Calculated properties

DFT-PBEsol run on TaW₂CN₂ (Amm2) (remark: without LO-TO splitting) finished: highest Γ-point phonon frequency = 668 cm-1
PET-OMat-S (machine-learned potential) run on C11b Cr₂Al (remark: without LO-TO splitting) finished: highest Γ-point phonon frequency = 369 cm-1
DFT-r2SCAN run on Ca₂PtO₄ (Cmmm) finished: frequency of the lowest Γ-point optical mode (negative values denote imaginary frequencies) = 120.4 cm-1
AM05 run on WNbCu₃Al₃ (P4mm) finished: cell volume per atom = 14 Å³/atom
DFT-HSE06 run on NbWRu6Si4 (I4/mmm), +0.5% uniaxial strain along [001] finished: cell volume per atom = 13 Å³/atom
PET-OMat-S (machine-learned potential) run on ZrNb₂WP₄ (Pmm2) finished: ΔHf = -0.9 eV per atom
rVV10 run on Nb₂S₃Se (Pm) finished: density of states within about 0.2 eV of the Fermi energy = 0.919 states/eV per atom
PET-OMat-S (machine-learned potential) run on high-temperature Ru₂Ge₃, +3% (001) biaxial strain (remark: without LO-TO splitting) finished: highest Γ-point phonon frequency = 289 cm-1